DFT results

r2SCANh run on Ga2ZnMg3P2N8 (space group P1) finished: theoretical band gap = 3.80 eV